At the r2SCAN level, Sc3RhO6 [R-3, #148] shows a bulk modulus K of 194 GPa. At the r²SCAN+rVV10 level, Ba3BPS7 [Pnma, #62] shows a bulk modulus K of 37 GPa. According to r2SCAN, Ba3SrRu2O9 [P-3m1] has a bulk modulus K of 108 GPa. According to r2SCAN, Hf2FeGe2 [C2/m, #12] has a bulk modulus K of 146 GPa.